Calculated properties

crystal	symmetry	method	remark	result
Rb2Ra2S3	C2/m	DFT (r2SCAN)	-	highest zone-centre vibration of the computed cell 209.7 cm⁻¹
Cu3Au2Sn	C2/m	DFT (PBEsol)	doubtful: the cells may differ in a second way, such as a distortion that only some of them made, so their differences needn't come from the stated change	highest zone-centre vibration of the computed cell 196.3 cm⁻¹
ordered Sn0.75Ge0.25O2	R-3	PET-OMat-S (machine-learned potential)	-	highest zone-centre vibration of the computed cell 638.0 cm⁻¹; energy of mixing from SnO2 and GeO2 in the Pa-3 structure 5.236 meV/atom
Sb3PS2Se4	Cm	MACE-MPA-0+D3(BJ) (machine-learned potential)	-	highest zone-centre vibration of the computed cell 365.4 cm⁻¹
CsRbAu2F8	Imm2	SevenNet-0 (machine-learned potential)	-	highest zone-centre vibration of the computed cell 561.6 cm⁻¹
Cs4AuCl3	Pm-3m	hybrid DFT (HSE06)	-	highest zone-centre vibration of the computed cell 90.87 cm⁻¹
BaCaSe6	Amm2	DFT (r2SCAN)	-	highest zone-centre vibration of the computed cell 279.2 cm⁻¹
Cd2ZnSe2Te	Imm2	hybrid DFT (HSE06)	-	highest zone-centre vibration of the computed cell 197.0 cm⁻¹
Cs2RbAuC4N4	Cc	DFT (r2SCAN)	-	highest zone-centre vibration of the computed cell 2139 cm⁻¹; energy of mixing from Cs3AuC4N4 and Rb3AuC4N4 in the R3c structure 1.313 meV/atom
CsAuO2	Cmcm	r2SCAN+D3(BJ)-ATM	-	highest zone-centre vibration of the computed cell 602.0 cm⁻¹
ZrRuIrIn	I-4m2	MACE-MPA-0 (machine-learned potential)	-	highest zone-centre vibration of the computed cell 202.9 cm⁻¹
CsRb3Ca4As2Sb2	I4mm	DFT (r2SCAN)	-	highest zone-centre vibration of the computed cell 239.3 cm⁻¹; energy of mixing from Cs2Ca2AsSb and Rb2Ca2AsSb in the P4mm structure 1.942 meV/atom
Zn2CdHgS3Se	Pm	hybrid DFT (HSE06)	-	highest zone-centre vibration of the computed cell 308.9 cm⁻¹; energy of mixing from Cd3HgS3Se and Zn3HgS3Se in the Pm structure -4.402 meV/atom
In3B2As5	Imm2	PET-MAD-S 1.6 (machine-learned potential)	-	highest zone-centre vibration of the computed cell 581.0 cm⁻¹
Ba2Ca2Au4AsP3	Cm	DFT (r2SCAN)	-	highest zone-centre vibration of the computed cell 286.1 cm⁻¹; energy of mixing from BaCaAu2As2 and BaCaAu2P2 in the P-3m1 structure 1.734 meV/atom
Nb4Au	Fmmm	PET-OMat-S (machine-learned potential)	-	highest zone-centre vibration of the computed cell 227.7 cm⁻¹